Simulation summary

Formula, Functional, N-H distance in the transition state (breaking bond) [Å], N-H distance in the transition state (forming bond) [Å], Magnitude of the transition state's imaginary frequency (rigid slab) [cm-1], Net Bader charge on the adsorbate in the transition state [e], Zero-point correction to the forward barrier [eV]
reaction Hf(N(CH3)2)(NH2)(Cp)* → Hf(HN(CH3)2)Cp(NH)* on Hf/N-terminated HfN(100), rev-vdW-DF2, 1.26, 1.34, 1205, -0.45, -0.17